| Compound | Space group | System | Theory | Remark | Result |
|---|---|---|---|---|---|
| indium zinc oxide (amorphous, 2 In per 1 Zn) | - | O atom (bonded to 3 In and 1 Zn; 2.66 Å from the defect) at an O vacancy (charge 0; the missing O was bonded to 4 In; nearest metals In at 1.7 Å, In at 2.4 Å, In at 2.5 Å, In at 2.8 Å and Zn at 3.7 Å) | DFT-r2SCAN | such values missed their lab check; a learned potential made the glass; includes a lasting rearrangement of the glass | NQCC C_Q for ¹⁷O -2.35 MHz; quadrupole asymmetry parameter η 0.60 |
| bixbyite In2O3 | Ia-3 | Ga dopant on an In site neighboring F in an interstitial position, ground-state configuration in each charge state | DD-r2SCAN | not checked against measurements | P_min (q = -1, EF at VBM), lowest principal value of the elastic dipole tensor Pij (P > 0 for expansion) -6.0 eV; middle of the three eigenvalues of the elastic dipole P, charge state q = -1, Fermi level pinned at the VBM, P > 0 for expansion -1.5 eV; largest elastic dipole eigenvalue at charge -1, Fermi energy at the valence-band maximum (positive if the lattice expands) 0.8 eV |
| bond scission of adsorbed CH2ICH that gives CH2CH* and I* on tungsten (110) | - | - | optB88-vdW//rev-vdW-DF2 | the same calculation in rev-vdW-DF2 missed its lab check; the saddle is mainly another motion than the bond's breaking | forward activation barrier from the adsorbed reactant 0.02 eV |
| an O vacancy with added F near the interface of orthorhombic Hf0.5Zr0.5O2(100) on amorphous SiO2 | - | 1.9 Å into the amorphous SiO2 from interface 1 | TASK | one site in one model; a metastable level in HSE06; the same calculation in HSE06 missed its lab check | trap energy above the o-Hf0.5Zr0.5O2 valence band maximum, +1/0 transition 4.12 eV; trap energy above the o-Hf0.5Zr0.5O2 valence band maximum, 0/-1 transition 1.38 eV |
| indium gallium oxide (amorphous, 1 In per 2 Ga) | - | O atom (bonded to 1 In and 2 Ga; 2.86 Å from the defect) at an O vacancy holding one H (charge +1; as H on metal; the missing O was bonded to 1 In and 2 Ga; nearest metals Ga at 1.9 Å, In at 2.2 Å, Ga at 2.3 Å, Ga at 3.1 Å and Ga at 3.7 Å) | LAK on r2SCAN geometries | such values missed their lab check; a learned potential made the glass | NQCC C_Q for ¹⁷O 4.43 MHz |
| CuCl(110) | - | reaction Cu* + Cl* + pyridine(g) → Cu vacancy + CuCl(py)(g) (py = pyridine) at a top Cu atom (originally bonded to 3 Cl), 1.60 nm² cell | r2SCAN+rVV10 | not checked against measurements; the whole slab distorted, so it may not be the real surface | overall energy of reaction per atom etched 0.75 eV |
| β-phase Si3N4(0001) functionalized with 6.0 NH2 nm⁻² and 6.0 NH nm⁻² | - | one impact of a neutral 25 eV Ar atom, along the normal, aimed 0.1 Å from the highest Si atom, closest distance of the line 0.52 Å to H 0.9 Å above the top and 0.98 Å to N at the top, with the slab at 0 K, depths taken from the host's highest atom, positive beneath, negative above | r2SCAN molecular dynamics | one trajectory, not a mean | depth of the impinging particle after 1.2 fs of simulation time -3.78 Å; depth of the impinging particle after 7.1 fs of simulation time -3.13 Å; depth of the impinging particle after 13 fs of simulation time -2.48 Å; depth of the impinging particle after 19 fs of simulation time -1.86 Å; depth of the impinging particle after 25.7 fs of simulation time -1.25 Å; depth of the impinging particle after 34 fs of simulation time -0.64 Å |
| a 4-atom Zn cluster on bare GaN(10-10) | - | lowest flat-lying form | r2SCAN+rVV10 | - | minimum Zn-Zn interatomic distance in the cluster 2.44 Å; min. distance to a surface nitrogen atom 1.92 Å; Bader charge transfer from the cluster to the support (positive when the cluster loses electrons) 1.01 e; net Hirshfeld spin moment of the cluster 0.0 μ_B; binding energy of the cluster to the surface, relative to the free cluster in the same frozen geometry (positive if bound) 5.27 eV |
| hydroxylated α-Al2O3(0001) slab carrying 15.3 bridging OH groups per square nanometer of surface | - | C atom (in a molecule with no bond to the surface; bonded to 2 H and 2 C; one of 2 alike) of intact adsorbed butanal, adsorbate coverage of 0.73 per nm² | r2SCAN ΔSCF on r2SCAN+rVV10 geometries | not checked against measurements | core-level C 1s binding-energy shift (relative to C bonded to 2 H and 2 C in gaseous butanal, a mean over 2 such atoms) -1.10 eV; initial-state part of the C 1s shift (relative to C bonded to 2 H and 2 C in gaseous butanal, a mean over 2 such atoms) -0.22 eV; final-state (screening) part of the C 1s shift (relative to C bonded to 2 H and 2 C in gaseous butanal, a mean over 2 such atoms) -0.88 eV |
| gas-phase dissociative ionization e⁻ + MnCp(CO)(SMe2) → MnCp(CO) + Me2S⁺ + 2 e⁻ | - | - | r2SCAN-D4//ωB97X-D3(BJ) | not checked against measurements | minimum energy thermochemically required for the reaction at 0 K 9.44 eV |
| InGaZnO4 | P2/m | Al dopant on a Ga site neighboring F in an interstitial position, ordered cation arrangement, net magnetization 2 μB (q = +1), 1 μB (q = 0) | DFT-r2SCAN | the same atoms are lower as another defect; one charge would lose its carrier to a band; other motions may carry the capture; the carrier moves to other atoms on the way, and a lower barrier may exist; from an extrapolated curve; such barriers missed their lab check, and real ones can be far lower | Marcus activation energy for electron capture by the defect in charge state +1 1.64 eV |
| AlN | F-43m | interstitial lithium at an intrinsic stacking fault on the (111) plane, +1 charge state, referenced to its preferred bulk site on the energetically favored side of the polar fault | r2SCAN (VASP) | not checked against measurements; uncertain by about 0.02 eV from the potential step across the fault | site energy E_site for a position adjacent to 4 Al and 6 N, offset 13.5 Å from the middle of the fault toward the cation-polar face 1.559 eV; defect site energy at a distance of 13.6 Å from the central plane of the fault in the anion-face direction (coordination: 4 N) 0.520 eV |